First-principles data

At the r2SCAN ΔSCF on r2SCAN+rVV10 geometries level, a surface Ta atom (bonded to 10 Ta, and to O and Ru of the adsorbate; 0.1 Å above the adsorbate-free surface's top heavy atom) beside reacted RuO4 (split into ORu (on Ta) and 3 × O (on Ta)) on Ta(110) (clean surface) (surface concentration Γ = 0.81 nm⁻²) (remark: its lab check passed, but had no case like this; other products may be lower) shows a binding energy of the Ta 4f7/2 photoemission line (zero at the Fermi level, calibrated using one measured line) of 22.46 eV, a XPS chemical shift of Ta 4f7/2 from the substrate component of 0.89 eV, an initial-state contribution to the Ta 4f7/2 core-level shift relative to the substrate peak of 0.90 eV and a core-hole screening contribution to the Ta 4f7/2 BE shift relative to the substrate signal of -0.01 eV.